DFT results

Neutral V$_{\mathrm{S}}$ (site 4 of 7) in Zn$_{6}$Mg$_{2}$S$_{7}$Se [Cm, monoclinic] (32 atoms/cell) was studied in vdW-DF3-opt2, where its computed largest gap near E$_{F}$ equals 1.816 eV and its computed gap between the highest occupied and lowest unoccupied levels equals 1.816 eV. the titanium gallium carbide Ti$_{6}$Ga$_{2}$C [Fm$\bar{3}$m, cubic] was studied in GGA-PBEsol, where its electronic DOS in a window of about ±0.4 eV centered on the Fermi energy equals 1.075 states/eV per atom, its spin polarization near the Fermi level equals -2.49 % and its maximum local spin moment equals 0.156 μB. Within r2SCAN+rVV10, the (010) face of Sc$_{6}$IrCo$_{5}$ intermetallic [Cmmm, orthorhombic] (film 19.7 angstroms in thickness) is found to have an electronic DOS in a window of about ±0.2 eV centered on the Fermi energy of 0.475 states/eV per atom and a maximum local spin moment of 1.480 μB. Within mBEEF, Bi4AlGa3O12 [P2] is found to have a computed energy band gap of 2.45 eV. the (100) Sn$_{2}$GeSi$_{2}$ surface [C2/m, monoclinic] (10.4 Å film with H-terminated surfaces) was studied in HSEsol, where its computed E$_{g}$ (direct) equals 0.618 eV. Within AM05, the scandium indium oxide ScInO$_{3}$ [R$\bar{3}$, rhombohedral] is found to have a volume of 13.3 Å^3/atom. Within vdW-DF-C09, the magnesium niobium oxide Mg$_{2}$Nb$_{2}$O$_{7}$ [C2/m, monoclinic] is found to have a harmonic average of the effective mass of holes over crystal directions of 1.566 m_e. Ba$_{3}$Pd$_{2}$Ag$_{7}$ intermetallic [R$\bar{3}$m, rhombohedral] was studied in r2SCAN+D3(BJ)-ATM, where its volume equals 22.9 Å^3/atom. Y$_{3}$FeAl$_{3}$Sn$_{2}$ intermetallic [P$\bar{6}$2m, hexagonal] was studied in HSE06 hybrid DFT, where its computed energy band gap equals 0.00 eV. A nanosheet of titanium chloride TiCl$_{2}$ [R3m, rhombohedral] (layer count 1) was studied in rVV10, where its cleavage energy equals 0.33 J/m². The (100) face of gallium aluminum phosphide Ga$_{2}$Al$_{3}$P$_{5}$ [C2, monoclinic] (film 8.6 angstroms in thickness) was studied in HSE03, where its EA equals 4.50 eV. Within vdW-DF3-opt1, the (010) surface of Y2Rh2In [Immm] (8.7 Å film) is found to have an E$_{vac}$ − E$_{F}$ of 3.94 eV. Within r2SCAN+rVV10, a neutral Ge-on-Pd antisite in SrPdRhGe2 [I-4m2] (25-atom cell) is found to have an electronic DOS in a window of about ±0.4 eV centered on the Fermi energy of 0.502 states/eV per atom. Ta2MoMn [P4/mmm] was studied in r2SCAN meta-GGA, where its electronic DOS in a window of about ±0.2 eV centered on the Fermi energy equals 0.654 states/eV per atom and its Fermi-surface average of v$_{F}$ equals 4.617 10⁵ m/s. Neutral C$_{\mathrm{i}}$ in Sr$_{3}$Pt$_{4}$Zn$_{4}$ intermetallic [I$\bar{4}$2m, tetragonal] (33-atom supercell, referenced to the pure elements) was studied in BEEF-vdW (remark: doubtful: it includes the strain energy of another functional's geometry), where its E$_{form}$ equals 2.39 eV. A nanosheet of Ga$_{4}$SeS$_{3}$ [C2/m, monoclinic] (layer count 1) was studied in HSE06+D3, where its computed E$_{g}$ (direct) equals 3.365 eV. Within r2SCAN meta-GGA, Mn substituting for Cr (8-fold site) in Cr5Ge3C [P63/mcm] (1 in 20) (remark: doubtful) is found to have an electronic DOS in a window of about ±0.4 eV centered on the Fermi energy of 0.643 states/eV per atom, a spin polarization near the Fermi level of 34.91 %, a net spin magnetisation per cell of 37.87 μB and a maximum local spin moment of 3.034 μB. Ni$_{\mathrm{Fe}}$ in cubic FeBaO$_{3}$ [Pm$\bar{3}$m, cubic] (sublattice concentration 1/7) was studied in r2SCAN meta-GGA, where its net spin magnetisation per cell equals 24 μB. Neutral V$_{\mathrm{In}}$ (9-fold site) in Y$_{3}$AgIn$_{5}$ intermetallic [P31m, trigonal] (27-atom supercell, referenced to the pure elements) was studied in PET-MAD-S 1.6 (machine-learned potential), where its E$_{form}$ equals 1.35 eV. Pd$_{\mathrm{Lu}}$ in M-type TaLuO$_{4}$ [C2/c, monoclinic] (sublattice concentration 1/4) was studied in HSE06 hybrid DFT, where its computed largest gap near E$_{F}$ equals 2.256 eV, its computed gap between the highest occupied and lowest unoccupied levels equals 2.256 eV, its net spin magnetisation per cell equals 1 μB and its maximum local spin moment equals 0.626 μB. Within r2SCAN+SOC, the (0001) face of Ti$_{3}$Mo$_{2}$ intermetallic [R$\bar{3}$m, rhombohedral] (film 18.3 angstroms in thickness) is found to have an E$_{vac}$ − E$_{F}$ of 3.70 eV. Within HSE12, the (010) KCNSe surface [P2$_{1}$/c, monoclinic] (film 7.5 angstroms in thickness) is found to have an EA of 1.36 eV. As measured, SnCdCu2S4 (I-42m) has a band gap of 1.29 eV (stannite, direct). stannite SnCdCu$_{2}$S$_{4}$ was studied in optB88-vdW, where its computed largest gap near E$_{F}$ equals 0.510 eV and its computed gap between the highest occupied and lowest unoccupied levels equals 0.000 eV. Within GGA-PBEsol, BaSrPt$_{2}$Ga$_{2}$ intermetallic [P$\bar{3}$m1, trigonal] is found to have a lowest optical phonon frequency at Γ (imaginary shown as negative) of 50.20 cm⁻¹.